Calculated properties

We ran SCAN+rVV10 on a neutral Lu monovacancy (VLu) in LuKO₂ in P6₃/mmc, no. 194 (periodic cell with 32 atoms) and found that its total spin magnetic moment of the cell is 2.942 μ_B and its maximum spin magnetic moment on a single atom is 0.409 μ_B.
We ran GGA-PBEsol on an In substitutional on Sn (InSn) in Sn₂Tl₂S₃ in C2/c, no. 15 (1/8 substitution) (remark: doubtful) and found that its total spin magnetic moment of the cell is 0.444 μ_B and its maximum spin magnetic moment on a single atom is 0.077 μ_B.
We ran r2SCAN+rVV10 on an Ag substitutional on Pb (AgPb) in PbNa₂I₄ in Cmmm, no. 65 (1/4 substitution) and found that its total spin magnetic moment of the cell is 1 μ_B and its maximum spin magnetic moment on a single atom is 0.195 μ_B.
When a H substitutional on O (HO) (site 3 of 8) in SiO₂ in P1, no. 1 (1/32 substitution) is calculated with LDA, the total spin magnetic moment of the cell is 1 μ_B and the maximum spin magnetic moment on a single atom is 0.286 μ_B.
When a neutral K monovacancy (VK) (4-fold site) in TcK₃C₄N₄O₂ in P1̄, no. 2 (periodic cell with 28 atoms) is calculated with r²SCAN, the total spin magnetic moment of the cell is 1 μ_B and the maximum spin magnetic moment on a single atom is 0.253 μ_B.
We ran r²SCAN on a Fe substitutional on Pt (FePt) in PtBa₃O₄ in I4/mmm, no. 139 (1/4 substitution) and found that its total spin magnetic moment of the cell is 2 μ_B and its maximum spin magnetic moment on a single atom is 2.120 μ_B.
We ran GGA-PBEsol on a neutral F monovacancy (VF) (next to 2 Mn) in Mn₂MgP₂O₈F₂ in P1, no. 1 (periodic cell with 30 atoms) (remark: doubtful: the cell isn't fully relaxed) and found that its total spin magnetic moment of the cell is 17 μ_B and its maximum spin magnetic moment on a single atom is 3.942 μ_B.
When a Co substitutional on Ge (CoGe) in α-cristobalite GeO₂ in P4₁2₁2, no. 92 (1/8 substitution) is calculated with r2SCAN+rVV10, the total spin magnetic moment of the cell is 5 μ_B and the maximum spin magnetic moment on a single atom is 3.138 μ_B.
When Ag substituting for Cd in CdZn3O4 in Pmn21 (1 in 4) is calculated with LDA, the total spin magnetic moment of the cell is 0.918 μ_B and the maximum spin magnetic moment on a single atom is 0.248 μ_B.
When an As substitutional on Se (AsSe) in Cd₂GeSe₄ in I4̄, no. 82 (1/20 substitution) is calculated with GGA-PBEsol, the total spin magnetic moment of the cell is 0.999 μ_B and the maximum spin magnetic moment on a single atom is 0.275 μ_B.
We ran GGA-PBEsol on a neutral S vacancy (site 6 of 6) in Cd4Hg3S6Se in R3m (42-atom cell) (remark: doubtful) and found that its total spin magnetic moment of the cell is 0.173 μ_B and its maximum spin magnetic moment on a single atom is 0.037 μ_B.
We ran LDA on a Zr substitutional on Sc (ZrSc) in Cu₂ScO₄ in C2/c, no. 15 (1/4 substitution) and found that its total spin magnetic moment of the cell is 0.007 μ_B and its maximum spin magnetic moment on a single atom is 0.006 μ_B.
When a Ru substitutional on Hf (RuHf) in scheelite-type HfGeO₄ (1/4 substitution) is calculated with r2SCAN+rVV10, the total spin magnetic moment of the cell is 2 μ_B and the maximum spin magnetic moment on a single atom is 1.341 μ_B.
When a Sn substitutional on P (SnP) in SrPS₃ in P2₁/c, no. 14 (doped with 25% tin) is calculated with LDA, the total spin magnetic moment of the cell is 0.978 μ_B and the maximum spin magnetic moment on a single atom is 0.096 μ_B.
When Sb substituting for Ti in Hf2TiSiO8 in I-4m2 (1 in 4) is calculated with AM05, the total spin magnetic moment of the cell is 1 μ_B and the maximum spin magnetic moment on a single atom is 0.280 μ_B.
When Hf substituting for Sc (site 3 of 3) in Sc2Se3 in R-3 (1 in 16) is calculated with LDA (remark: doubtful), the total spin magnetic moment of the cell is 0.005 μ_B and the maximum spin magnetic moment on a single atom is 0.000 μ_B.
We ran r²SCAN on Si substituting for Ga in CrGaF4 in C2/c (1 in 6) and found that its total spin magnetic moment of the cell is 19 μ_B and its maximum spin magnetic moment on a single atom is 3.230 μ_B.
We ran HLE16 on a Cl substitutional on Se (ClSe) in Cd₈SeTe₇ in P3m1, no. 156 (1/4 substitution) (remark: doubtful: the moment doesn't fit the electron count, so bands are partly filled on this k-mesh) and found that its total spin magnetic moment of the cell is 0.799 μ_B and its maximum spin magnetic moment on a single atom is 0.067 μ_B.
We ran GGA-PBEsol on Ga substituting for Si (site 2 of 2) in alpha-SrSiO3 in C2/c (1 in 6) and found that its total spin magnetic moment of the cell is 1 μ_B and its maximum spin magnetic moment on a single atom is 0.172 μ_B.
We ran r²SCAN on a Sb substitutional on Mg (SbMg) (next to 3 Se and 1 Te) in Cd₄Mg₂Se₃Te₃ in Cm, no. 8 (1/6 substitution) and found that its total spin magnetic moment of the cell is 1 μ_B and its maximum spin magnetic moment on a single atom is 0.389 μ_B.
When a Cr substitutional on Se (CrSe) (site 1 of 2) in epsilon-InSe in P6̄m2, no. 187 (1/16 substitution) is calculated with r²SCAN, the total spin magnetic moment of the cell is 4 μ_B and the maximum spin magnetic moment on a single atom is 4.094 μ_B.
We ran GGA-PBEsol on a Mo substitutional on Ta (MoTa) in NbTaY₂O₈ in Cm, no. 8 (1/4 substitution) and found that its total spin magnetic moment of the cell is 1 μ_B and its maximum spin magnetic moment on a single atom is 0.452 μ_B.
When a Hg substitutional on Ga (HgGa) (site 2 of 3) in AlGaO₃ in Cm, no. 8 (1/9 substitution) is calculated with r²SCAN, the total spin magnetic moment of the cell is 1 μ_B and the maximum spin magnetic moment on a single atom is 0.225 μ_B.
When a N substitutional on O (NO) (site 3 of 4) in ZnMgO₂ in Cmmm, no. 65 (1/12 substitution) is calculated with r²SCAN (remark: doubtful: the moment doesn't fit the electron count, so bands are partly filled on this k-mesh), the total spin magnetic moment of the cell is 0.875 μ_B and the maximum spin magnetic moment on a single atom is 0.376 μ_B.